{"compound": "zinc-blende Si₀.₅Ge₀.₅", "system": "iron dopant on a silicon site, an ordered alloy, charge -1, spin 5/2, about Td symmetry, nucleus: Fe with 4 Ge at 2.43 Å, part of the defect and with the most spin", "method": "HSE06", "remark": "transition-metal guests' couplings missed their lab check; the ground state is unsure; the orbital term is left out, and may be large", "smallest-magnitude eigenvalue of the iron-57 hyperfine A-tensor [MHz]": -6.27, "⁵⁷Fe hyperfine principal value of intermediate magnitude [MHz]": -6.27, "largest-magnitude principal value of the ⁵⁷Fe hyperfine tensor [MHz]": -6.27, "core-electron contribution to the iron-57 contact hyperfine constant [MHz]": -23.4}
{"compound": "zircon-type HfSiO₄", "system": "iron dopant on a hafnium site, charge +1, spin 7/2, about C1 symmetry, nucleus: Fe with 6 O at 1.98 to 2.18 Å, part of the defect and with the most spin", "method": "HSE06", "remark": "transition-metal guests' couplings missed their lab check; the orbital term is left out, and may be large", "smallest-magnitude eigenvalue of the iron-57 hyperfine A-tensor [MHz]": -16.1, "⁵⁷Fe hyperfine principal value of intermediate magnitude [MHz]": -16.3, "largest-magnitude principal value of the ⁵⁷Fe hyperfine tensor [MHz]": -16.4, "core-electron contribution to the iron-57 contact hyperfine constant [MHz]": -21.8}